Simulation summary

Within PBEsol, TaNb2WO8 in Cmm2 is found to have a density of states within about 0.4 eV of the Fermi energy of 0.409 states/eV per atom.
hexagonal Ti-Cr-Au-Ga compound Ti<sub>2</sub>Cr<sub>3</sub>AuGa<sub>3</sub> in P6<sub>3</sub>/mcm was studied in PBE, where its highest spin magnetic moment among all atomic sites equals 2.900 Bohr magnetons.